At the DD-PBE0 level, hydrogen interstitial defect in a-In-Ta-O, In/Ta = 5/1 (mean across sites) (remark: a learned potential made the glass; not checked against measurements; leaves out levels buried in the valence band, so may be too shallow; some of its traps are shallow in r2SCAN, and may ionise in a larger cell) shows a filled defect level E_d − E_CBM (Kohn-Sham), charge -1, as a hydroxyl beside two trapped electrons of -1.58 eV.